First-principles data

DFT-r2SCAN run on diamond-cubic Ge (Fd-3m), substitutional platinum, spin-polarized, total moment 1 μB at charge state +1 and 0 μB at charge state 0 (remark: the spin is unsure; such energies were too low in their lab check) finished: vertical emission energy if radiative (electron capture at charge +1) = 0.42 eV
DFT-r2SCAN run on monoclinic HfO2 (P2_1/c), hafnium vacancy, spin-polarized, total moment 1 μB at charge state -3 and 0 μB at charge state -4 (remark: one charge is never the lowest (negative U); such energies were too low in their lab check) finished: vertical emission energy if radiative (electron capture at charge -3) = 1.95 eV
DFT-HSE06 run on beta-Ga2O3 (C2/m), oxygen-site arsenic, O site, CN = 4 (Ga), d_avg = 2.01 Å, M = 1 μB (q = +4), 0 μB (q = +3) (remark: it has rearranged away from the named sites; one charge is never the lowest (negative U); an unsure charge correction; the host also self-traps holes; such energies were too low in their lab check) finished: vertical emission energy if radiative (hole capture at charge +3) = 0.20 eV, vertical photoionization energy (hole release from charge +4) = 3.31 eV
DD-r²SCAN run on 4H-SiC, rhodium interstitial, spin-polarized, total moment 1 μB at charge state 0 and 0 μB at charge state -1 (remark: such values missed their lab check) finished: vertical emission energy if radiative (electron capture at charge 0) = 1.04 eV, vertical photoionization energy (electron release from charge -1) = 2.44 eV, vertical emission energy if radiative (hole capture at charge -1) = 1.07 eV, vertical photoionization energy (hole release from charge 0) = 2.47 eV
DFT-r2SCAN run on quartz (SiO2) (P3_221), silicon-site gallium, spin-polarized, total moment 1 μB at charge state 0 and 0 μB at charge state -1 (remark: such energies were too low in their lab check) finished: vertical emission energy if radiative (electron capture at charge 0) = 5.20 eV, vertical photoionization energy (hole release from charge 0) = 1.41 eV
DD-r²SCAN run on monoclinic ZrO2 (P21/c), Ru on Zr's site, net spin 0 μB at charge -2 and 1 μB at charge -3 (remark: a lower electronic state was found; one charge is never the lowest (negative U); the host also self-traps holes; such values missed their lab check) finished: vertical emission energy if radiative (hole capture at charge -3) = 2.92 eV
DD-r²SCAN run on hexagonal GaN, gallium vacancy, spin-polarized, total moment 2 μB at charge state -1 and 1 μB at charge state -2 (remark: such values missed their lab check) finished: vertical emission energy if radiative (electron capture at charge -1) = 0.93 eV, vertical photoionization energy (electron release from charge -2) = 2.15 eV, vertical emission energy if radiative (hole capture at charge -2) = 1.54 eV, vertical photoionization energy (hole release from charge -1) = 2.76 eV
DD-r²SCAN run on diamond cubic Si (Fd-3m), defect pair of substitutional aluminum and substitutional gold, spin-polarized, total moment 2 μB at charge state 0 and 1 μB at charge state -1 (remark: the spin is unsure; such values missed their lab check) finished: vertical emission energy if radiative (electron capture at charge 0) = 0.43 eV, vertical photoionization energy (electron release from charge -1) = 0.70 eV, vertical emission energy if radiative (hole capture at charge -1) = 0.45 eV, vertical photoionization energy (hole release from charge 0) = 0.71 eV
DFT-r2SCAN run on β-Si3N4, defect pair of a silicon-on-nitrogen antisite defect and the nitrogen vacancy, N sites: CN = 3 to Si, d_avg = 1.73 Å, and CN = 3 to Si, d_avg = 1.74 Å, M = 0 μB (q = 0), 1 μB (q = -1), metastable at q = -1 (remark: one charge is never the lowest (negative U); such energies were too low in their lab check) finished: vertical emission energy if radiative (electron capture at charge 0) = 1.18 eV, vertical photoionization energy (electron release from charge -1) = 2.64 eV, vertical emission energy if radiative (hole capture at charge -1) = 2.35 eV, vertical photoionization energy (hole release from charge 0) = 3.81 eV
DFT-HSE06 run on monoclinic HfZrO4 (Pc), hafnium-site tungsten, spin-polarized, total moment 1 μB at charge state +1 and 2 μB at charge state 0 (remark: such energies were too low in their lab check) finished: vertical emission energy if radiative (electron capture at charge +1) = 1.23 eV, vertical photoionization energy (electron release from charge 0) = 3.11 eV
DFT-HSE06 run on α-Al2O3 (R-3c), P on O's site, net spin 0 μB at charge +1 and 1 μB at charge 0 (remark: a lower electronic state was found; such energies were too low in their lab check) finished: vertical emission energy if radiative (electron capture at charge +1) = 1.27 eV, vertical photoionization energy (electron release from charge 0) = 6.37 eV, vertical emission energy if radiative (hole capture at charge 0) = 1.75 eV, vertical photoionization energy (hole release from charge +1) = 6.85 eV
DFT-HSE06 run on zincblende SiGe, silicon-site yttrium, ordered alloy, total magnetic moment 1 μB for q = 0 and 0 μB for q = -1 (remark: such energies were too low in their lab check) finished: vertical emission energy if radiative (electron capture at charge 0) = 0.60 eV, vertical photoionization energy (electron release from charge -1) = 0.95 eV, vertical emission energy if radiative (hole capture at charge -1) = 0.15 eV, vertical photoionization energy (hole release from charge 0) = 0.49 eV